Computed values

Ag1 Au1 S1 (space group #63) / LDA (remark: doubtful: the gap is so narrow that the bands may be inverted) / electron effective mass 0.06 m0
titanium(IV) oxide-II (space group #60) / PBEsol (remark: doubtful) / electron effective mass 1.95 m0; vs measured: TiO2 (anatase, I41/amd): electron mass = 1 m_e (approximate)
AgLaI4 (space group Pmc21) / SCAN / electron effective mass 1.05 m0
sodium monosulfide (space group #194) / PBEsol+D3(BJ) / electron effective mass 0.24 m0
Hf1 O9 Sr3 Ti2 (space group #123), -1% biaxial strain parallel to (100) / r2SCAN / electron effective mass 0.67 m0
Ca1 O2 Sn1 (space group #51) / PBEsol / electron effective mass 0.24 m0
Cs2YAgF6 (space group Fm-3m), +1.5% biaxial strain in the (110) plane / WC / electron effective mass 0.50 m0
common salt / GLLB-SC / electron effective mass 0.46 m0